## low-cristobalite SiO2(101) with 4.9 single silanol groups per square nanometre, reaction O-SiMe3* + SiH(NMe2)3 → O-SiH(NMe2)2* + SiMe3(NMe2) (inhibitor's displacement; following O-H* + SiMe3(NMe2) → O-SiMe3* + HNMe2; the grafted Si is bonded to one O of the surface), in-plane supercell area 1.63 nm²
r2SCAN+rVV10 results
zero-point correction to the activation barrier (from the adsorbed state): -0.04 eV
zero-point correction to the transition-state energy (relative to the separated reactants): -0.03 eV
zero-point correction to the adsorption energy before reaction: 0.00 eV
zero-point correction to the reaction energy (from the separated reactants to the separated products): 0.00 eV

## Si(111), with one H on each top Si atom, reaction Si-H* + GaMe3 → Si-GaMe2* + CH4 (ligand exchange on a hydrogen-ended surface), 1.15 nm² cell
r2SCAN+rVV10 results
zero-point correction to the activation barrier (from the adsorbed state): 0.01 eV
zero-point correction to the transition-state energy (relative to the separated reactants): 0.03 eV
zero-point correction to the adsorption energy before reaction: 0.02 eV
zero-point correction to the reaction energy (from the separated reactants to the separated products): 0.08 eV